Computed values

formula	system	functional	remark	Ē_d,maj − EV of the lowest Hf d level in the CB [eV]	lowest majority-spin conduction-band Hf d level, bottom relative to E_VBM [eV]	top of the lowest Hf d level in the majority-spin channel of the conduction band above the valence band maximum [eV]	lowest majority-spin Hf d-level occupancy in the CB [%]	localization on Hf of the lowest majority-spin Hf d level in the CB [%]
Hf-doped GaAs (F-43m, 6.25% of Ga sites substituted, 1.4×10²¹ cm⁻³)	periodic array of neutral dopants, at the undoped r2SCAN lattice, no spin-orbit coupling	HSE06 on r2SCAN geometries	not checked against measurements	1.64	1.62	1.66	80	58